Calculated properties

YMnB in Cmcm by r2SCAN+rVV10 -> magnetic moment per atom 0.00 μB per atom
YZr3C2O2 in R-3m by r2SCAN -> magnetic moment per atom 0.00 μB per atom
Fe2Rh3Be4Si in P4/mmm by r2SCAN -> magnetic moment per atom 0.00 μB per atom
InGeRuO6 in P312 by r2SCAN -> magnetic moment per atom 0.00 μB per atom
Bi2GeSe5 in P2_1/c by r2SCAN+rVV10 -> magnetic moment per atom 0.00 μB per atom
BaCl2 in I41/amd by r2SCAN+rVV10 -> magnetic moment per atom 0.00 μB per atom
Y2Mg4C3Se in P-3m1 by r2SCAN+rVV10 -> magnetic moment per atom 0.00 μB per atom
HfMn3Co3Ni in R-3m by r2SCAN -> magnetic moment per atom 1.77 μB per atom